Simulation summary

| Compound | Symmetry | Case | Theory | Result |
|---|---|---|---|---|
| ordered Cd0.625Zn0.375Se | Cm, monoclinic | - | evGW0@r²SCAN | computed maximum bandgap in the neighbourhood of the Fermi energy 1.683 eV; computed E_LUMO − E_HOMO 1.683 eV |
| Ti5Mn4Co | P4/mmm, tetragonal | (110) surface plane, 4.2 Å thin film | PBEsol | computed VBM–CBM gap 0.00 eV |